DFT-r2SCAN predicts that Hf at the (530)[001] Σ17 symmetric tilt GB in bcc Mo (Mo-site substitution at the loosest site, GB area per solute 0.87 nm²) (remark: this method missed its lab check) has an energy change on moving the solute from a substitutional site in bulk Mo to the segregation site of -0.52 eV.

DFT-HSE06 predicts that Hf_{Al}-Cl_{O} in corundum (alumina) (most favourable atomic arrangement for each defect charge) (remark: the pair may not be bound; not checked against measurements) has an algebraically smallest eigenvalue of P_ij, the elastic dipole tensor, in the +2 charge state with E_F at the valence-band edge (positive if the crystal expands) of 25.4 eV, an intermediate principal double-force moment of the defect (elastic dipole, positive = expansive), charge +2, Fermi level at the top of the valence band of 32.4 eV and a maximum eigenvalue of the elastic dipole tensor P_ij for q = +2 and E_F = E_VBM (positive = expansive) of 44.6 eV.

rev-vdW-DF2 gives a 5-layer stack of BN in Ab Ca Bc Ca Ab stacking (sites labeled bottom to top, uppercase for anions and lowercase for cations) (remark: not checked against measurements; this method probably binds layers somewhat too strongly) an interlayer adhesion energy per interface of 21.32 meV Å⁻².

DFT-r2SCAN gives a near-interface Si dangling-bond defect backed by one Si and two O in SiO2 on Si(111) (1.4 Å into the amorphous SiO2 from interface 1, total charge 0, reaction: Si• + NH3 → Si-NH2 + H) (remark: one path at one site in one model; the bonds that change differ from those named; the released atom ends up bonded, not free; only one step of a longer route, starting from an intermediate; only H's modes are counted; not checked against measurements) a ZPE correction to E_a,fwd with ordinary hydrogen (protium) of -0.231 eV, a ZPE correction to the forward barrier (D) of -0.164 eV, a ZPVE correction to the reverse reaction barrier with H of -0.069 eV and a ZPE correction to the reverse activation energy (D) of -0.049 eV.

PBEsol on HSE06 geometries gives Zr_{Al}-O_{N} in aluminum nitride (charge -1, spin 1/2, about Cs symmetry, nucleus: Al with 4 N at 1.87 to 1.89 Å, 2.95 Å from the atom with the most spin, mean of 2 alike) a spin-up minus spin-down electron count in the atom's Voronoi cell of 0.032 electrons.

DFT-r2SCAN predicts that B on Ga's site next to Mn on Ga's site in wurtzite GaN [P63mc] (charge -1, C1 symmetry, local vibrational mode: the 2nd highest of 7) (remark: may lie within the host's longitudinal optical band) has a harmonic vibrational wavenumber of 761 cm-1 and a harmonic local-mode frequency with boron-10 substituted for the defect's boron-11 atom of 772 cm-1.

DD-PBE0 on HSE06 geometries gives V_{Ga}-Hf_{Ga} in beta-gallium oxide [C2/m, #12] (net charge -1, spin state S = 1/2, lattice sites: Ga (4 × O, d_avg = 1.84 Å) and Ga (4 × O, d_avg = 1.84 Å), symmetry ~Cs) (remark: this charge is never the stable one) a total spin population on the Ga atoms of -0.02 electrons, a total spin population on the Hf atoms of 0.00 electrons and a total spin population on the O atoms of 1.02 electrons.

ωB97M-V/C-PCM//B3LYP-D4 gives the aqueous cleavage of the Ge-O bond of Ge(OH)3-OGe(OH)3 (a cluster model of GeO2) by H3PO4 (4 further explicit waters, etchant at 1 mol/L, associative path) (remark: this method missed its lab check) a ΔG of the reactant complex vs. separated reactants (25 °C) of 15.8 kJ/mol, a Gibbs energy of activation Δ‡G for TS1 measured from the isolated reactants (formation of the Ge-O bond, 25 °C) of 42.0 kJ/mol, a ΔG for forming the first intermediate, an adduct, from the separate reactants at 25 °C of 7.7 kJ/mol, a free energy of the hydrogen-transfer transition state TS2 with respect to the isolated reactants at 25 °C of 25.9 kJ/mol, a Gibbs free energy of the second intermediate (adduct) relative to the separated reactants at 25 °C of 17.4 kJ/mol and a relative Gibbs energy of TS3 (Ge-O scission, 25 °C, separated reactants = 0) of 19.9 kJ/mol.

DD-r2SCAN predicts that the point defect Ca_{In} in bixbyite indium oxide [Ia-3, #206] (6-fold O-coordinated In site, mean distance 2.18 Å, total magnetic moment 2 μB for q = +1 and 1 μB for q = 0) (remark: the same atoms are lower as another defect; from an extrapolated curve; such values missed their lab check) has a reorganisation energy λ for q = +1, starting at the q = 0 equilibrium geometry of 0.94 eV and an electron–phonon coupling strength (Huang–Rhys factor) in charge state +1, from the geometry of charge state 0 of 32.

DD-PBE0 on HSE06 geometries gives the point defect Mn_{Ga} in gallium arsenide (charge -1, spin 5/2, about Td symmetry, nucleus: As with 4 Ga at 2.45 to 2.46 Å, 10.13 Å from the atom with the most spin, mean of 12 alike) (remark: the isotropic part lacks core polarization) an isotropic hyperfine coupling to arsenic-75 of 1.19 MHz and an axial hyperfine interaction parameter b for ⁷⁵As (where A∥ = a + 2b) of 0.10 MHz.

optB86b-vdW on r2SCAN geometries gives Be diffusing by the vacancy mechanism in ditantalum nitride [P-31m, #162] (occupying the Ta lattice site, associated with a missing Ta atom) (remark: not checked against measurements) a binding energy of the solute–vacancy pair (positive values mean binding) of 0.35 eV.

DFT-r2SCAN predicts that a Ga atom (bonded to 4 O; 1.93 Å from the defect) at an O vacancy (charge +2; the missing O was bonded to 2 Ga and 1 Zn; nearest metals Ga at 1.9 Å, Zn at 2.1 Å, Ga at 2.6 Å, Ga at 3.2 Å and Zn at 3.3 Å) in a-In–Ga–Zn–O with cation ratio In:Ga:Zn = 1:3:2 (remark: such values missed their lab check; a learned potential made the glass) has a NQCC C_Q for Ga-71 of 31.6 MHz and an asymmetry parameter η of the electric field gradient tensor of 0.43.